{"compound": "first intermediate in the aqueous cleavage of the Ti-N bond of Ti(NH2)3-NHTi(NH2)3 (a cluster model of a nitrogen-rich nitride of Ti) by HO2⁻ (keeping its O-O bond)", "system": "3 further explicit waters, etchant at 1 mol/L, a path on which the metal first binds the new group; at this point: with the bond whole and a new group other than water on the metal", "method": "ωB97M-V/SMD//B3LYP-D4", "bond order (Wiberg) of the Ti–N linkage to the departing fragment": 0.49, "intrinsic atomic orbital (IAO) charge on the Ti center [e]": 1.29, "IAO partial charge of the leaving nitrogen atom [e]": -0.94}